According to DFT-HSE06, Au2Ag2Pd (P-1, triclinic) has a theoretical E_gap of 0.00 eV.

According to DFT-r2SCAN, Zr2TaRu5B2 (P4/mbm) has an E_f of -0.72 eV/atom.

According to r2SCAN+rVV10, La4As2Cl3 (P-3m1, trigonal) has a shortest La–Cl bond length of 2.96 Å and a shortest La–As bond length of 2.99 Å.

At the DFT-r2SCAN level, GaIn2Au3 (C2/c, monoclinic) shows an unscreened free-electron (Drude) plasma energy of 7.24 eV, a smallest principal Drude plasma energy ħω_p of 7.04 eV, a first (lowest) plasmon energy of 10.16 eV, a localised surface plasmon Q factor (−ε1/ε2) for 633 nm light of 1.5, a solar absorptance of an opaque sample of 16 % and a visible light transmittance of a 10 nm film of 18 %.

According to r2SCAN+rVV10, ZnLuRbS3 (Cmcm, orthorhombic) has a hull distance of 2 meV/atom, a cohesion energy of 4.46 eV/atom and a crystallographic density Dx of 4.80 g/cc.

According to DFT-r2SCAN, ZrNiSe2 (P2/m, monoclinic) has an atomic volume of 19.4 Å³/atom.

According to DFT-r2SCAN, Mg2FeIr5B2 (P4/mbm) has a bulk modulus of 239 GPa.

According to DFT-r2SCAN, BaCu8As4 (I4/m) has a rigidity modulus of 33.2 GPa, a Young's modulus E of 88.2 GPa, a lateral contraction ratio ν of 0.33, a crystallographic density Dx of 7.33 g/cc, a modulus of hydrostatic compression of 86.2 GPa and an A^U of 0.76.